DFT results

r2SCAN meta-GGA run on Y₄CuAu₃Si₄ (P6₃/mmc, No. 194) finished: bulk modulus B = 106 GPa
r2SCAN meta-GGA run on SrIr₂BeB (P4/mmm, No. 123) finished: bulk modulus B = 97 GPa
r2SCAN meta-GGA run on Y₂Zr₂O₇ pyrochlore finished: bulk modulus B = 177 GPa
r2SCAN meta-GGA run on Ba₃Sr₂Sc₄NbO₁₃ (P-1, No. 2) finished: bulk modulus B = 117 GPa
r2SCAN meta-GGA run on ordered Ta₀.₇₅Nb₀.₂₅Re (I4/mmm, No. 139) finished: bulk modulus B = 292 GPa
r2SCAN+rVV10 run on ordered In₂Te₀.₅Se₂.₅ (Imma, No. 74) finished: bulk modulus B = 48 GPa
r2SCAN meta-GGA run on ordered W₀.₅Mo₀.₅O₃ (P-6, No. 174) finished: bulk modulus B = 44 GPa
r2SCAN+U run on Zn₁₁Ni₉Al₂O₂₂(OH)₂ (C2/m, No. 12) finished: bulk modulus B = 182 GPa
r2SCAN meta-GGA run on ScTi₂Ru₃ (Cmmm, No. 65) finished: bulk modulus B = 202 GPa
r2SCAN+rVV10 run on SrSn₂As₂ (R-3m, No. 166) finished: bulk modulus B = 48 GPa
r2SCAN meta-GGA run on Sr₃Cu₂Al₂O₅Se₂ (I4/mmm, No. 139) finished: bulk modulus B = 107 GPa
r2SCAN meta-GGA run on SrAuAl (P-6m2, No. 187) finished: bulk modulus B = 52 GPa